formula; symmetry; theory; remark; lowest zone-center optical phonon frequency (negative if imaginary) [cm⁻¹]
orthorhombic V3Co4Ge2Si2; Immm, #71; MACE-MPA-0 (machine-learned potential); -; 86.44
monoclinic HfTa2CrC4; C2/m, #12; DFT (PBEsol); -; 112.7
cubic K2RuI6; Fm-3m, #225; MACE-MPA-0 (machine-learned potential); -; -28.33
trigonal La3YLu2O9; P3m1, #156; MACE-MPA-0 (machine-learned potential); -; 43.82
Zr3Ni4; I4/mmm; EAM (force field); doubtful: it relaxed to a cell whose proportions differ from the given one's by over 8%; 85.62
tetragonal ZrTiSi2Se2; P4mm, #99; PET-MAD-S 1.6 (machine-learned potential); -; 122.3
orthorhombic MnVPt6Ni; Fmm2, #42; PET-OMat-S (machine-learned potential); -; 81.13
monoclinic Si; C2/m, #12; DFT (r2SCAN); -; 99.46